MS-PBEl gives HgSiSe [P3m1] (at 2 GPa) a V/N of 21.5 Å³ per atom. PBEsol gives the Co-Pt compound CoPt5 [C2/m] (at 16 GPa) a K0 of 353 GPa. PET-OMAD-S+D3(BJ) (machine-learned potential) predicts that C14H12N2O4 [P-1] has a lowest Γ-point phonon frequency excluding acoustic modes (imaginary reported as negative) of 30.92 cm^-1. SG4 gives Hf3Mn2Ag [P4/mmm] a DOS within ~0.2 eV of EF of 0.815 states/eV per atom. MACE-MPA-0 (machine-learned potential) gives MnFe8Pt2Pd [Amm2] (+4.5% shear strain between [001] and [010]) (remark: not the ground state) a strain energy per atom of 1.410 meV/atom and a shearing stress (τ) of 0.836 GPa. PBEsol+D3 predicts that NaBrF2 [R-3m] has an average electron effective mass of 0.83 m0. r²SCAN gives Y3AgO [P4/mbm] a formation enthalpy of -1.37 eV/atom. r²SCAN predicts that the Ba-La-Ir compound BaLa2Ir [R-3m] (+1% biaxial strain in the (0001) plane) has a DOS within ~0.2 eV of EF of 0.867 states/eV per atom, a strain energy per atom of 1.482 meV/atom and an average in-plane stress (tensile positive) of 0.603 GPa. HISS gives Mn3NbFe2 [P4/mmm] a V/N of 16.6 Å³ per atom. PBEsol gives K2CdSnCl6 [R3] a lowest Γ-point phonon frequency excluding acoustic modes (imaginary reported as negative) of 50.26 cm^-1. PBEsol predicts that MgHg2Hf3Ti3Ag3 [Cmm2] (+1% uniaxial strain along [010]) has a DOS within ~0.4 eV of EF of 0.630 states/eV per atom, a strain energy per atom of 0.303 meV/atom and a uniaxial stress (tension positive) of 0.730 GPa. PET-OMat-S (machine-learned potential) gives the manganese iron rhodium germanide MnFeRhGe [F-43m] (-2.4% biaxial strain in the (111) plane) a strain energy per atom of 16.84 meV/atom and an average in-plane stress (tensile positive) of -9.177 GPa. HSE06 predicts that Cu2HfSSe2 [C2/m] (+1.2% uniaxial strain along [010]) has a longest center-to-vertex distance in the Se coordination polyhedron of 2.851 Å and a ⟨ε⊥⟩ of -0.354 %. r²SCAN gives Mn2Pd12BiSb [I4/mmm] (spins ferromagnetic) a magnetic moment per atom of 0.62 Bohr magnetons per atom. PBEsol predicts that the palladium platinum cadmium oxide Pd2PtCd2O8 [C2/m] (on the lattice of Pd2PtZn2O8) has an absorption edge at α = 10 μm⁻¹ of 1.678 eV, a reflectance at 589 nm of 29.16 %, an optical constant n at 589 nm of 3.086, an Im(ñ) at 589 nm of 0.855, an optical constant n at 193 nm of 1.381 and an Im(ñ) at 193 nm of 1.637. SevenNet-0 (machine-learned potential) predicts that the Co-Ni compound CoNi7 [Fm-3m] has an isotropic aggregate VP of 6.081 km s⁻¹, a polycrystalline shear wave velocity of 2.974 km s⁻¹ and a ΘD (elastic) of 449.3 K. MACE-MPA-0 (machine-learned potential) predicts that the Fe-Rh-Zn-Cd compound FeRh4ZnCd2 [P4/mmm] (remark: not the ground state) has an elastic modulus C44 of 70.11 GPa, a Hill-averaged Poisson ratio of 0.355, an isotropic aggregate VP of 4.601 km s⁻¹, a polycrystalline shear wave velocity of 2.184 km s⁻¹ and a ΘD (elastic) of 293.9 K. HSE06+D3(BJ) gives the iron platinum selenide FePtSe [P-3m1] (on the lattice of FeNiSe) a calculated Eg of 0.00 eV. HSE06+D3 predicts that tetradecafluoropentacene [C2/m] has a lowest Γ-point phonon frequency excluding acoustic modes (imaginary reported as negative) of 20.02 cm^-1. r²SCAN gives HgSb2SeSCl2 [Cm] a formation enthalpy of -0.50 eV/atom. HSE06 gives CoAu3Sn4 [P-3m1] a formation enthalpy of -0.04 eV/atom. r²SCAN gives Sc3Ir2Hg3 [P-62m] an elastic modulus C33 of 173.3 GPa, an elastic modulus C44 of 45.36 GPa, a Hill-averaged Poisson ratio of 0.328, an isotropic aggregate VP of 3.754 km s⁻¹, a polycrystalline shear wave velocity of 1.898 km s⁻¹ and a ΘD (elastic) of 235.9 K. DD-r2SCANH gives C12H10Cl2CdN2O4 [P-1] a calculated Eg (direct) of 5.550 eV. rev-vdW-DF2 gives GeNS3 [R-3] a V/N of 17.8 Å³ per atom. MACE-MPA-0 (machine-learned potential) predicts that the molybdenum iron cobalt germanide MoFeCoGe [F-43m] (remark: without LO-TO splitting) has a highest Γ-point phonon frequency of 190 cm^-1. SevenNet-l3i5 (machine-learned potential) gives Ba3Tb2O5Cl2 [I4/mmm] a K0 of 62 GPa. AM05 gives the Ba-Au-Zn compound BaAuZn [Cmcm] a calculated Eg of 0.00 eV. r2SCAN+rVV10 predicts that Sn5Ge3O8 [P4mm] (P4mm order with 33% unlike pairs) has a mass density of 6.151 g/cm3, a mean distance to the closest neighbouring atom of 2.143 Å, an a of 3.713 Å and a unit-cell parameter c of 18.40 Å. In the lab, unstrained AgIn2 (C16, I4/mcm) shows a band gap of 0 eV (a metal, no gap). PBEsol gives CuAl2-type AgIn2 (-0.75% uniaxial strain along [001]) a calculated Eg of 0.00 eV. BLYP predicts that Ca3AsBrCl2 [P4/mmm] (on the lattice of Ca3PBrCl2) has a VRH shear modulus G of 24.36 GPa, an isotropic Young's modulus in the Voigt–Reuss–Hill (VRH) scheme of 60.41 GPa, an elastic modulus C11 of 83.33 GPa, an elastic modulus C12 of 14.33 GPa and an elastic modulus C13 of 15.20 GPa. MGGAC predicts that the barium calcium oxide Ba3CaO4 [Cmmm] has an average electron effective mass of 0.53 m0. optB88-vdW predicts that LaFeGe3 [I4mm] has a calculated Eg of 0.00 eV.